First-principles data

When Ga substituting for Si in YRuPdSi2 (I-4m2) (1 in 10) is calculated with r²SCAN, the D(E) averaged from about 0.4 eV below to about 0.4 eV above E$_{F}$ is 0.416 states/eV per atom.
When a neutral nickel monovacancy (V$_{Ni}$) in Ni$_{6}$In$_{2}$N (Fm-3m) (36-atom supercell) is calculated with HSE06 (remark: doubtful: the average over energy may be far from the value at the Fermi level itself, and can even change the other way), the D(E) averaged from about 0.4 eV below to about 0.4 eV above E$_{F}$ is 0.330 states/eV per atom.
When a neutral boron monovacancy (v$_{B}$) in CaVB$_{4}$ (P6/mmm) (24-atom supercell) is calculated with revTPSS, the D(E) averaged from about 0.4 eV below to about 0.4 eV above E$_{F}$ is 0.374 states/eV per atom.
We ran HSE06 on the point defect Rb_Ba in cubic Ba2ScRuO6 (Fm-3m) (on 1 of 6 sublattice sites) (remark: not the ground state) and found that its D(E) averaged from about 0.4 eV below to about 0.4 eV above E$_{F}$ is 0.094 states/eV per atom, its spin polarization P close to the Fermi level is 98.32 %, its total magnetic moment per cell is 8 μ_B and its maximum site-projected spin moment is 1.796 μ_B.